Task: estimate the rev-vdW-DF2 result for Si in place of one Ti atom 1.3 Å below the Si-terminated C49-TiSi2(021) surface (axes a < c < b, Si relaxes off the site) (remark: the real surface would probably be partly covered by its own adatoms).
Answer: height of Si above the clean surface's top atoms 0.23 Å, displacement of Si from the lattice site 1.56 Å, distance from Si to the nearest Si 2.37 Å, Bader charge of Si 0.07 e and largest displacement of a host atom 0.25 Å

Task: estimate the LAK on r2SCAN geometries result for a Ga atom (bonded to 4 O; to 5 O without the defect; 2.50 Å from the defect) at an O vacancy (charge +2; the missing O was bonded to 2 Ga and 1 Zn; nearest metals Zn at 2.0 Å, Ga at 2.2 Å, Ga at 2.3 Å, Ga at 2.5 Å and Ga at 3.3 Å) in a-In–Ga–Zn–O with cation ratio In:Ga:Zn = 2:1:1 (remark: such values missed their lab check; a learned potential made the glass).
Answer: quadrupole coupling C_Q of ⁷¹Ga 23.9 MHz